DFT results

Task: estimate the r2SCAN result for Au2InGaO4 (C2/m) (-1% uniaxial strain along [001]).
Answer: maximum first-shell Ga–neighbour separation r$_{max}$ 2.041 Å and mean transverse normal strain 0.269 %

Task: estimate the PBE result for monoclinic HgZnGaSb$_{2}$ (No. 10) (at 8 GPa).
Answer: maximum first-shell Ga–neighbour separation r$_{max}$ 3.011 Å and ΔV/V -14.47 %

Task: estimate the PBEsol result for In2Ga5As2Sb5 (Cm) (-1% biaxial strain in the (100) plane).
Answer: maximum first-shell Ga–neighbour separation r$_{max}$ 2.658 Å and strain perpendicular to the (100) plane 0.678 %

Q: What does PBE give for monoclinic AlIn$_{2}$Ga$_{3}$N$_{6}$ (No. 8) (+1.5% uniaxial strain along [100])?
A: The maximum first-shell Ga–neighbour separation r$_{max}$ is 2.053 Å and the mean transverse normal strain is -0.376 %.

Q: What does PBEsol give for orthorhombic In$_{2}$GaSb$_{3}$ (No. 44) (+2.4% uniaxial strain along [100])?
A: The maximum first-shell Ga–neighbour separation r$_{max}$ is 2.711 Å and the mean transverse normal strain is -0.684 %.

Q: What does PBEsol give for Hf2Au3Ga3 (Amm2) (-2.4% uniaxial strain along [001])?
A: The maximum first-shell Ga–neighbour separation r$_{max}$ is 3.223 Å and the mean transverse normal strain is 1.001 %.

Q: What does PBE give for ScGaO3 (Pnma) (-0.75% uniaxial strain along [001])?
A: The maximum first-shell Ga–neighbour separation r$_{max}$ is 2.073 Å and the mean transverse normal strain is 0.256 %.

Task: estimate the PBEsol result for Ga2AlP3 (Cmc21).
Answer: maximum first-shell Ga–neighbour separation r$_{max}$ 2.364 Å

Q: What does r2SCAN give for monoclinic GaAlSb$_{2}$ (No. 8) (+1.5% uniaxial strain along [010])?
A: The maximum first-shell Ga–neighbour separation r$_{max}$ is 2.679 Å and the mean transverse normal strain is -0.350 %.

Task: estimate the PBEsol result for Sc2InGaAl2N6 (C2) (at 8 GPa).
Answer: maximum first-shell Ga–neighbour separation r$_{max}$ 2.263 Å and ΔV/V -3.398 %

Q: What does PBE give for monoclinic InGa$_{2}$AlP$_{4}$ (No. 6) (+1% uniaxial strain along [001])?
A: The maximum first-shell Ga–neighbour separation r$_{max}$ is 2.434 Å and the mean transverse normal strain is -0.229 %.

Q: What does PBE give for α-Ga4GeO8 (C2/m) (at 12 GPa)?
A: The maximum first-shell Ga–neighbour separation r$_{max}$ is 2.068 Å and the ΔV/V is -8.171 %.

Q: What does PBE give for Ni5Ga3 (Cmmm) (+1% uniaxial strain along [100])?
A: The maximum first-shell Ga–neighbour separation r$_{max}$ is 2.825 Å and the mean transverse normal strain is -0.410 %.

Task: estimate the PBE result for monoclinic Ga$_{2}$Al$_{2}$N$_{3}$P (No. 8) (+2.4% uniaxial strain along [010]).
Answer: maximum first-shell Ga–neighbour separation r$_{max}$ 2.234 Å and mean transverse normal strain -0.600 %

Q: What does PBE give for monoclinic GaAl$_{5}$As$_{6}$ (No. 8) (+1% uniaxial strain along [100])?
A: The maximum first-shell Ga–neighbour separation r$_{max}$ is 2.513 Å and the mean transverse normal strain is -0.252 %.

Task: estimate the PBEsol result for GaAlO3 (Cm) (+0.8% uniaxial strain along [001]).
Answer: maximum first-shell Ga–neighbour separation r$_{max}$ 2.048 Å and mean transverse normal strain -0.269 %

Q: What does PBE give for orthorhombic GaAl$_{2}$N$_{3}$ (No. 71)?
A: The maximum first-shell Ga–neighbour separation r$_{max}$ is 2.111 Å.

Q: What does PBE give for orthorhombic LaPdGa$_{2}$ (No. 65) (-3% uniaxial strain along [001])?
A: The maximum first-shell Ga–neighbour separation r$_{max}$ is 2.633 Å and the mean transverse normal strain is 0.979 %.

Task: estimate the PBE result for monoclinic GaAl$_{3}$O$_{6}$ (No. 8) (-2% biaxial strain in the (100) plane).
Answer: maximum first-shell Ga–neighbour separation r$_{max}$ 2.080 Å and strain perpendicular to the (100) plane 2.235 %

Q: What does PBEsol give for monoclinic InGaNAs (No. 6) (+1% uniaxial strain along [010])?
A: The maximum first-shell Ga–neighbour separation r$_{max}$ is 2.147 Å and the mean transverse normal strain is -0.260 %.

Q: What does PBE give for orthorhombic InGaN$_{2}$ (No. 31) (-2% biaxial strain in the (001) plane)?
A: The maximum first-shell Ga–neighbour separation r$_{max}$ is 2.010 Å and the strain perpendicular to the (001) plane is 1.252 %.

Task: estimate the PBEsol result for Ba2GaTaO6 (P4/mmm) (+2.4% biaxial strain in the (100) plane) (remark: doubtful).
Answer: maximum first-shell Ga–neighbour separation r$_{max}$ 2.198 Å

Q: What does PBEsol give for monoclinic In$_{3}$GaN$_{4}$ (No. 8) (+2.4% biaxial strain in the (100) plane)?
A: The maximum first-shell Ga–neighbour separation r$_{max}$ is 2.070 Å and the strain perpendicular to the (100) plane is -1.717 %.

Task: estimate the LDA result for In2GaP3 (Cm) (-1.5% biaxial strain in the (001) plane).
Answer: maximum first-shell Ga–neighbour separation r$_{max}$ 2.363 Å and strain perpendicular to the (001) plane 0.872 %